DFT results

- Sr2ScPuO6 (space group P21/c): r2SCAN electron density of states mass 27 m_e, effective density of conduction states at 300 K 3.4e+21 per cm³, distance to the next conduction band of its spin 0.00 eV, distance to the conduction bottom of the other spin 0.40 eV, hole mass 8.7 m_e, hole density of states mass 8.3 m_e
- Cs2Ac2Ti3O10 (space group I4/mmm): r2SCAN electron density of states mass 1.2 m_e, effective density of conduction states at 300 K 3.1e+19 per cm³, distance to the next conduction band 0.56 eV, hole mass 3.2 m_e, hole density of states mass 7.0 m_e, effective density of valence states at 300 K 4.6e+20 per cm³
- yttrium(III) oxide (Y2O3) (space group R-3c): r2SCAN electron density of states mass 0.56 m_e, effective density of conduction states at 300 K 1e+19 per cm³, distance to the next conduction band 1.20 eV, hole mass 3.2 m_e, hole density of states mass 13 m_e, effective density of valence states at 300 K 1.2e+21 per cm³
- CdSiN2 (space group Pna21): r2SCAN electron density of states mass 0.33 m_e, effective density of conduction states at 300 K 4.7e+18 per cm³, distance to the next conduction band 2.45 eV, hole mass 1.1 m_e, hole density of states mass 2.3 m_e, effective density of valence states at 300 K 8.8e+19 per cm³
- K2CeUO6 (space group Fm-3m): r2SCAN electron density of states mass 34 m_e, effective density of conduction states at 300 K 5e+21 per cm³, distance to the next conduction band 0.10 eV, hole mass 1.1 m_e, hole density of states mass 3.4 m_e, effective density of valence states at 300 K 1.6e+20 per cm³
- Rb2AgBr3 (space group Pnma): r2SCAN+rVV10 electron density of states mass 0.37 m_e, effective density of conduction states at 300 K 5.7e+18 per cm³, distance to the next conduction band 0.36 eV, hole mass 8.3 m_e, hole density of states mass 9.0 m_e, effective density of valence states at 300 K 6.8e+20 per cm³
- KNaOsF6 (space group P312): r2SCAN electron density of states mass 23 m_e, effective density of conduction states at 300 K 2.9e+21 per cm³, distance to the next conduction band of its spin 0.00 eV, distance to the conduction bottom of the other spin 2.19 eV, hole density of states mass 18 m_e, effective density of valence states at 300 K 1.9e+21 per cm³
- YH2Br (space group P-3m1): r2SCAN+rVV10 electron density of states mass 2.2 m_e, effective density of conduction states at 300 K 8e+19 per cm³, distance to the next conduction band 0.47 eV, hole mass 0.29 m_e, hole density of states mass 0.70 m_e, effective density of valence states at 300 K 1.5e+19 per cm³
- KNaCe2Br8 (space group P2/m): r2SCAN+U electron density of states mass 22 m_e, effective density of conduction states at 300 K 2.5e+21 per cm³, distance to the next conduction band of its spin 0.01 eV, hole density of states mass 30 m_e, effective density of valence states at 300 K 4.2e+21 per cm³, distance to the next valence band of its spin 1.12 eV
- CsBeAsO4 (space group Pna21): r2SCAN electron density of states mass 0.49 m_e, effective density of conduction states at 300 K 8.6e+18 per cm³, distance to the next conduction band 1.10 eV, hole mass 4.7 m_e, hole density of states mass 5.2 m_e, effective density of valence states at 300 K 3e+20 per cm³
- Ba4AsS2Br (space group P2/m): r2SCAN+rVV10 electron density of states mass 0.53 m_e, effective density of conduction states at 300 K 9.7e+18 per cm³, distance to the next conduction band 0.01 eV, hole mass 0.71 m_e, hole density of states mass 1.1 m_e, effective density of valence states at 300 K 2.9e+19 per cm³
- zinc metavanadate (ZnV2O6) (space group Pbcn): r2SCAN electron density of states mass 5.9 m_e, effective density of conduction states at 300 K 3.6e+20 per cm³, distance to the next conduction band 0.00 eV, hole mass 4.0 m_e, hole density of states mass 11 m_e, effective density of valence states at 300 K 9e+20 per cm³
- C32H30Cl2N6Pd (space group C2): r2SCAN+rVV10 electron density of states mass 6.8 m_e, effective density of conduction states at 300 K 4.5e+20 per cm³, distance to the next conduction band 0.00 eV, hole density of states mass 22 m_e, effective density of valence states at 300 K 2.6e+21 per cm³, distance to the next valence band 0.10 eV
- RbSbTeO6 (space group P312): r2SCAN electron density of states mass 0.55 m_e, effective density of conduction states at 300 K 1e+19 per cm³, distance to the next conduction band 2.69 eV, hole mass 9.0 m_e, hole density of states mass 14 m_e, effective density of valence states at 300 K 1.3e+21 per cm³
- Cs3Nb2S11 (space group P21/c): r2SCAN+rVV10 electron density of states mass 7.2 m_e, effective density of conduction states at 300 K 4.9e+20 per cm³, distance to the next conduction band 0.00 eV, hole mass 7.3 m_e, hole density of states mass 4.8 m_e, effective density of valence states at 300 K 2.7e+20 per cm³
- Ti2V2O7 (space group C2/m): r2SCAN+U electron density of states mass 10 m_e, effective density of conduction states at 300 K 8e+20 per cm³, distance to the next conduction band of its spin 0.00 eV, hole mass 8.2 m_e, hole density of states mass 7.5 m_e, effective density of valence states at 300 K 5.2e+20 per cm³
- Cs2KV3F12 (space group P-1): r2SCAN+U electron density of states mass 19 m_e, effective density of conduction states at 300 K 2.1e+21 per cm³, distance to the next conduction band of its spin 0.00 eV, distance to the conduction bottom of the other spin 1.24 eV, hole density of states mass 17 m_e, effective density of valence states at 300 K 1.8e+21 per cm³
- RbMnAuCl6 (space group C2): r2SCAN+U+rVV10 electron density of states mass 7.5 m_e, effective density of conduction states at 300 K 5.2e+20 per cm³, distance to the next conduction band of its spin 3.54 eV, distance to the conduction bottom of the other spin 0.01 eV, hole mass 26 m_e, hole density of states mass 14 m_e
- MgGeBr4 (space group R-3m): r2SCAN+rVV10 electron density of states mass 0.55 m_e, effective density of conduction states at 300 K 1e+19 per cm³, distance to the next conduction band 0.92 eV, hole mass 1.9 m_e, hole density of states mass 7.4 m_e, effective density of valence states at 300 K 5.1e+20 per cm³
- SrTcH9 (space group P63/mmc): r2SCAN electron density of states mass 1.3 m_e, effective density of conduction states at 300 K 3.9e+19 per cm³, distance to the next conduction band 1.00 eV, hole mass 0.91 m_e, hole density of states mass 1.4 m_e, effective density of valence states at 300 K 4.2e+19 per cm³
- Bi4O3(BO3)2 (space group P21/c): r2SCAN electron density of states mass 1.0 m_e, effective density of conduction states at 300 K 2.6e+19 per cm³, distance to the next conduction band 0.28 eV, hole mass 5.5 m_e, hole density of states mass 4.4 m_e, effective density of valence states at 300 K 2.3e+20 per cm³
- aubertite (CuAl(SO4)2Cl·14H2O): r2SCAN+rVV10 electron density of states mass 4.4 m_e, effective density of conduction states at 300 K 2.3e+20 per cm³, distance to the next conduction band of its spin 2.87 eV, distance to the conduction bottom of the other spin 2.86 eV, hole density of states mass 11 m_e, effective density of valence states at 300 K 9.5e+20 per cm³
- KSbS2 (space group C2/c): r2SCAN+rVV10 electron density of states mass 1.4 m_e, effective density of conduction states at 300 K 4.3e+19 per cm³, distance to the next conduction band 0.00 eV, hole mass 0.85 m_e, hole density of states mass 0.89 m_e, effective density of valence states at 300 K 2.1e+19 per cm³
- FrMo(SO4)2 (space group P-3): r2SCAN+U electron density of states mass 9.0 m_e, effective density of conduction states at 300 K 6.8e+20 per cm³, distance to the next conduction band of its spin 0.02 eV, distance to the conduction bottom of the other spin 0.13 eV, hole mass 16 m_e, hole density of states mass 14 m_e
- Na2SrNp2O7 (space group I4/mmm): r2SCAN electron density of states mass 11 m_e, effective density of conduction states at 300 K 9.8e+20 per cm³, distance to the next conduction band of its spin 0.02 eV, hole mass 3.1 m_e, hole density of states mass 4.1 m_e, effective density of valence states at 300 K 2.1e+20 per cm³
- tetragonal silver(I) iodide (space group P4/nmm): r2SCAN+rVV10 electron density of states mass 0.24 m_e, effective density of conduction states at 300 K 2.9e+18 per cm³, distance to the next conduction band 2.58 eV, hole mass 0.74 m_e, hole density of states mass 1.5 m_e, effective density of valence states at 300 K 4.4e+19 per cm³
- Tl3Sm2DyS6 (space group C2/m): r2SCAN+rVV10 electron density of states mass 3.9 m_e, effective density of conduction states at 300 K 1.9e+20 per cm³, distance to the next conduction band 0.04 eV, hole mass 0.36 m_e, hole density of states mass 0.39 m_e, effective density of valence states at 300 K 6e+18 per cm³
- CsCrH4 (space group C2/m): r2SCAN electron density of states mass 1.5 m_e, effective density of conduction states at 300 K 4.6e+19 per cm³, distance to the next conduction band of its spin 0.60 eV, hole mass 4.5 m_e, hole density of states mass 7.5 m_e, effective density of valence states at 300 K 5.1e+20 per cm³
- CuScSe2 (space group Pnma): r2SCAN electron density of states mass 1.8 m_e, effective density of conduction states at 300 K 6.1e+19 per cm³, distance to the next conduction band 0.00 eV, hole mass 0.60 m_e, hole density of states mass 0.65 m_e, effective density of valence states at 300 K 1.3e+19 per cm³
- Th3AmO8 (space group R-3m): r2SCAN electron density of states mass 13 m_e, effective density of conduction states at 300 K 1.2e+21 per cm³, distance to the next conduction band of its spin 0.69 eV, hole mass 3.7 m_e, hole density of states mass 5.0 m_e, effective density of valence states at 300 K 2.8e+20 per cm³
- NbO(N2H6)F5·H2O (space group Pnma): r2SCAN+rVV10 electron density of states mass 14 m_e, effective density of conduction states at 300 K 1.2e+21 per cm³, distance to the next conduction band 0.00 eV, hole mass 8.7 m_e, hole density of states mass 9.3 m_e, effective density of valence states at 300 K 7.2e+20 per cm³
- C8H6Br2HgN4 (space group P21/c): r2SCAN+rVV10 electron density of states mass 6.6 m_e, effective density of conduction states at 300 K 4.2e+20 per cm³, distance to the next conduction band 0.00 eV, hole mass 1.5 m_e, hole density of states mass 1.5 m_e, effective density of valence states at 300 K 4.8e+19 per cm³